r²SCAN+rVV10 run on RuTa3Se8 in Imm2 finished: net magnetic moment μ = 0.00 μ_B/atom
HSE06 run on Tl2Nb3Br9 in C2/m finished: calculated lowest direct bandgap = 1.43 eV, calculated band gap in the presence of spin-orbit coupling = 1.39 eV, calculated lowest direct bandgap including spin-orbit interaction = 1.42 eV
r²SCAN run on BaMg2AgAu4 in R-3m finished: real dielectric function ε1(633 nm) = -14, imaginary part of the dielectric function at 633 nm = 22
r²SCAN shifted to the HSE06 gap run on MgInAlF6 in P312 finished: n(0) = 1.54, ε_inf = 2.38, refractive index at 589 nm = 1.57, long-wavelength Δn = 0.025, Δn at 589 nm = 0.036, Abbe number (νd) = 26
r²SCAN run on NbPd6In in P4/mmm finished: reflectance dip wavelength = 690 nm, reflectivity at the dip = 60 %
HSE06 run on Cs3WCl2F6 in C2/m finished: highest W on-site moment magnitude within atom-centered spheres = 0.44 μB
r²SCAN run on Mn2FeGe5 in P-4n2 finished: Mn-3d N(EF) per eV per Mn atom = 0.049, Fe-3d N(EF) per eV per Fe atom = 0.051, Ge-4s N(EF) per eV per Ge atom = 0.005, Ge-4p N(EF) per eV per Ge atom = 0.013
r²SCAN+U run on La2MnFeO6 in P-1 finished: iron 3d occupation number per atom = 6.1, occupied Fe 3d band center relative to the valence band maximum = -3.69 eV, oxygen 2p occupation number per atom = 4.9, occupied O 2p band center relative to the valence band maximum = -3.97 eV